Computed values

cubic perovskite lanthanum aluminium oxide by r2SCAN meta-GGA -> G 144 GPa, Young's modulus 352 GPa